Simulation summary

We ran r2SCAN+U on Cu2MoO4 (R-3) and found that its density is 4.77 g/cm³ and its energy above competing phases is 85 meV/atom.

When AuScSe2(01-18) (R-3m) is calculated with r2SCAN+rVV10, the surface energy is 0.6 J/m².